Q: What does r2SCAN+U give for Fe2TiO4 (C2/m, No. 12)?
A: The net magnetic moment μ is 1.14 μ_B/atom.
As measured, Fe2TiO4 (spinel, Fd-3m) has a saturation moment per atom of 0.0514 μB.

Q: What does HSE06 give for Sn(SO4)2 (Pa-3) (carriers: electrons)?
A: The HSE06 electron effective mass along the lightest direction is 0.38 m₀, the m_e* (HSE06, heaviest direction) is 0.38 m₀, the assured electron density-of-states effective mass (HSE06) is 0.37 m₀, the electron complexity factor (HSE06) is 1, the assured Fermi surface complexity factor for electrons from HSE06 is 1 and the minimum vertical separation between the two lowest conduction bands near the CBM (HSE06) is 2.58 eV.

Task: estimate the PBEsol result for Sc4SnSe3 (I4/mmm).
Answer: formation enthalpy -1.42 eV per atom

Q: What does r2SCAN give for MnCr3O6 (P21)?
A: The shear modulus G is 98 GPa and the Young's modulus of elasticity is 257 GPa.

Task: estimate the r2SCAN+rVV10 result for Zn9Se8Cl2 (P42/nmc).
Answer: crystallographic density D_x 5.00 g/cm3, decomposition energy (negative if stable) 7 meV per atom and E_coh per atom 2.99 eV per atom

Task: estimate the r2SCAN result for Ca5Pt3(10-11) (P6_3/mcm, No. 193).
Answer: electron work function 2.73 eV

Q: What does r2SCAN give for the (111) surface of SrLaCu2Ge2N2 (P4mm)?
A: The ΔE_ads of undissociated NH3 at the r²SCAN level is -0.77 eV.

Q: What does PBEsol give for ScTi3Pt3AuGe4 (Pmm2, No. 25)?
A: The net magnetic moment μ is 0.00 μ_B/atom.

Task: estimate the r2SCAN result for LiSrAl2N3 (P6_3/mmc, No. 194).
Answer: net magnetic moment μ 0.00 μ_B/atom

Q: What does PBEsol give for the (100) surface of Ti3VCo2O (Fd-3m)?
A: The E_surf is 2.78 J m⁻².

Q: What does r2SCAN give for Pr2Ni15 (R-3m, No. 166)?
A: The crystallographic density D_x is 8.91 g/cm3, the decomposition energy (negative if stable) is 69 meV per atom and the total density of states (TDOS) at E_F is 0.97 per eV per atom.

Q: What does r2SCAN give for Lu3Mg2GaGe2O12 (P1)?
A: The atomic volume is 10.3 Å3/atom.

Task: estimate the HSE06 (on a learned potential's structures, which DFT didn't relax again where its forces were small, with any size correction from that potential's own relaxations, and in HSE06's lattice) result for Ac2FeAlO6 (R-3, No. 148) (ion: H, by: interstitial, directions: 3).
Answer: HSE06 hydrogen interstitial migration energy for three-dimensional diffusion 0.35 eV

Q: What does HSE06+D3 give for CaIn2S4 (R-3m)?
A: The calculated band-gap energy is 1.65 eV.
Experimentally, CaIn2S4 (Fd-3m) has a band gap of 1.98 eV.

Task: estimate the r2SCAN+rVV10 result for RbKNa2Bi2Si2O7(CO3)2 (P-1, No. 2).
Answer: DOS effective mass of electrons m_de 1.23 m₀, m*_DOS,h 2.01 m₀, smallest vertical gap to the next band up among states near the conduction band edge 0.02 eV, smallest principal value of the conduction-band effective mass tensor 0.83 m₀, heaviest principal electron mass 1.80 m₀ and splitting between the spin-up and spin-down conduction band minima 0.00 eV

Q: What does HSE06 give for Y7TcSi8O28 (P1, No. 1)?
A: The calculated band-gap energy is 2.96 eV.